{"formula": "In-Ga-O in the amorphous phase (In:Ga at. ratio 1:5)", "case": "Ga atom (bonded to 4 O; 3.39 Å from the defect) at an O vacancy holding one H (charge -1; as H on metal; the missing O was bonded to 1 In and 2 Ga; nearest metals In at 1.8 Å, Ga at 2.0 Å, Ga at 2.2 Å, Ga at 3.3 Å and Ga at 3.5 Å)", "xc": "r2SCAN", "remark": "not checked against measurements; a learned potential made the glass; metals trap two of the electrons, and in HSE06 such forms are almost never as stable as charge +1; without the cell's charged background, about 0.2 eV higher per unit of positive charge; with the core hole its sign may differ", "Ga 1s binding energy shift in the initial-state approximation, relative to the Ga mean in the pristine film [eV]": 0.06, "initial-state gallium 1s core-electron binding energy minus that of the same atom without the defect [eV]": -0.11}
{"formula": "a-InGaZnO (In:Ga:Zn = 2:3:1)", "case": "Ga atom (with a share of the trapped electrons; neighbours O at 1.85, 1.87 and 2.06 Å; nearest metal Ga at 2.47 Å; 1.79 Å from the defect) at an O vacancy holding one H (charge -1; as H on metal; the missing O was bonded to 1 In, 2 Ga and 1 Zn; nearest metals Ga at 1.6 Å, Ga at 1.8 Å, Zn at 2.5 Å, In at 2.8 Å and Ga at 3.3 Å)", "xc": "r2SCAN", "remark": "not checked against measurements; a learned potential made the glass; metals trap two of the electrons, and in HSE06 such forms are almost never as stable as charge +1; without the cell's charged background, about 0.2 eV higher per unit of positive charge; with the core hole its sign may differ", "Ga 1s binding energy shift in the initial-state approximation, relative to the Ga mean in the pristine film [eV]": 0.08, "initial-state gallium 1s core-electron binding energy minus that of the same atom without the defect [eV]": 0.07}